Simulation summary

Compound & Case & Method & Remark & ¹⁷O quadrupole coupling constant (C_Q) [MHz] & η (EFG) \\
\hline
amorphous InGaZnO_x (In/Ga/Zn molar ratio 1/3/2) & O atom (bonded to 2 In and 2 Zn; 3.76 Å from the defect) at interstitial H (charge -1; as a hydroxyl; nearest metals Zn at 2.6 Å, Zn at 2.7 Å, Ga at 2.7 Å, In at 2.8 Å and Ga at 2.9 Å) & r2SCAN meta-GGA & such values missed their lab check; a learned potential made the glass; metals trap two of the electrons, and in HSE06 such forms are almost never as stable as charge +1 & -1.61 & 0.84 \\